Simulation summary

TiRuRhZn [P4mm], neutral Ti-on-Ru antisite, 32-atom cell / r²SCAN / mean outward displacement of first-shell atoms from the defect site 0.015 Å / maximum host-atom displacement Δr_max 0.138 Å